Calculated properties

At the revTPSS level, BSbO4 (P3121) shows a formation energy of -1.6 eV atom⁻¹.

According to PBE+D3(BJ), In₃Al₃N₄Sb₂ (No. 156) has a formation energy of -0.5 eV atom⁻¹.

At the MACE-MPA-0 (machine-learned potential) level, Zn₅S₃Se₂ (No. 44) shows a formation energy of -0.5 eV atom⁻¹.

At the DFT-PBE level, C15b HfNi₅ (remark: doubtful: it includes the strain energy of another functional's geometry) shows a formation energy of -0.3 eV atom⁻¹.

According to PET-OMat-S (machine-learned potential), Sn₄PbS₃Te₂ (No. 160) has a formation energy of -0.4 eV atom⁻¹.

At the PET-OMat-S (machine-learned potential) level, LiAl3 (P63/mmc) shows a formation energy of -0.1 eV atom⁻¹.

According to DFT (LDA), Hf₂Ti₂C₃N (No. 160) has a formation energy of -1.3 eV atom⁻¹.

At the PBE+D3(BJ) level, VSn₃S₆Se₂ (No. 10) shows a formation energy of -0.5 eV atom⁻¹.

According to SevenNet-l3i5 (machine-learned potential), Pb₂Sc₂Te₅ (No. 8) has a formation energy of -0.8 eV atom⁻¹.

According to DFT-PBE, RbKZn₂F₆ (No. 225) has a formation energy of -2.5 eV atom⁻¹.

At the PET-OMat-S (machine-learned potential) level, Fe2CoMn2 (I4mm) shows a formation energy of 0.0 eV atom⁻¹.

According to AM05, Ga₃Al₂N₃As₂ (No. 160) has a formation energy of -0.3 eV atom⁻¹.

According to SCAN, ZrWSi₄ (No. 22) (remark: doubtful: it includes the strain energy of another functional's geometry) has a formation energy of -0.3 eV atom⁻¹.

At the DFT (LDA) level, In₂GaP₃ (No. 156) (remark: doubtful: it includes the strain energy of another functional's geometry) shows a formation energy of -0.3 eV atom⁻¹.

According to rev-vdW-DF2, WMoSe₃Te (No. 156) has a formation energy of -0.5 eV atom⁻¹.

According to MACE-MPA-0 (machine-learned potential), CdHgS₂ (No. 156) has a formation energy of -0.4 eV atom⁻¹.

At the DFT-PBE level, TaNb (No. 11) shows a formation energy of 0.0 eV atom⁻¹.

According to SCAN, SnGeSiO₆ (No. 9) (remark: doubtful: it includes the strain energy of another functional's geometry) has a formation energy of -2.2 eV atom⁻¹.

According to DFT-PBE, Ba₂SrHf₃O₉ (No. 123) has a formation energy of -3.4 eV atom⁻¹.

According to PET-OMat-S (machine-learned potential), InBi (P63/mmc) has a formation energy of 0.1 eV atom⁻¹.

According to PBEsol+D3, Cd₄TeSe₃ (No. 215) has a formation energy of -0.5 eV atom⁻¹.

At the DFT-r2SCAN level, CaPd₂As₂ (No. 139) (remark: doubtful: it includes the strain energy of another functional's geometry) shows a formation energy of -0.8 eV atom⁻¹.

At the DFT-PBEsol level, In₂GaAlO₆ (No. 187) shows a formation energy of -2.1 eV atom⁻¹.

According to DFT-PBEsol, scheelite-type lutetium orthovanadate has a formation energy of -3.0 eV atom⁻¹.